First-principles data

Calculations on gaseous B(iPr)3 (name: triisopropylborane) with binary-encounter-Bethe (BEB) theory on G0W0 levels//ωB97X-D3(BJ) (remark: not checked against measurements) yield a total electron ionization cross section at 10 eV of 0.0317 Å², a total electron ionization cross section at 12 eV of 0.576 Å², a total electron ionization cross section at 15 eV of 3.53 Å², a total electron ionization cross section at 20 eV of 10.4 Å², a total electron ionization cross section at 30 eV of 20.2 Å² and a total electron ionization cross section at 50 eV of 27.9 Å².
Calculations on gaseous MgCpCl (name: chloro(cyclopentadienyl)magnesium) with binary-encounter-Bethe (BEB) theory on G0W0 levels//ωB97X-D3(BJ) (remark: not checked against measurements) yield a total electron ionization cross section at 10 eV of 0.208 Å², a total electron ionization cross section at 12 eV of 1.11 Å², a total electron ionization cross section at 15 eV of 3.35 Å², a total electron ionization cross section at 20 eV of 7.34 Å², a total electron ionization cross section at 30 eV of 12.9 Å² and a total electron ionization cross section at 50 eV of 17.0 Å².
Calculations on gaseous Hf(OMe)4(py) (name: tetramethoxo(pyridine)hafnium) with binary-encounter-Bethe (BEB) theory on Hartree-Fock orbitals with an ωB97M-V threshold (remark: not checked against measurements) yield a total electron ionization cross section at 10 eV of 0.320 Å², a total electron ionization cross section at 12 eV of 1.55 Å², a total electron ionization cross section at 15 eV of 4.44 Å², a total electron ionization cross section at 20 eV of 10.9 Å², a total electron ionization cross section at 30 eV of 21.3 Å² and a total electron ionization cross section at 50 eV of 30.8 Å².